Calculated properties

tetragonal Ca2Pd4AgGa3 (space group P-4m2, No. 115) was studied in DFT-r2SCAN, where its average net Bader charge per Ca atom equals 1.44 e, its average net Bader charge per Pd atom equals -0.81 e, its average net Bader charge per Ag atom equals -0.23 e and its average net Bader charge per Ga atom equals 0.20 e. Within r2SCAN+rVV10, Y6Sn2AsTe3 (space group C2/m) is found to have an average net Bader charge per Y atom of 1.71 e, an average net Bader charge per Sn atom of -1.98 e, an average net Bader charge per As atom of -1.95 e and an average net Bader charge per Te atom of -1.44 e.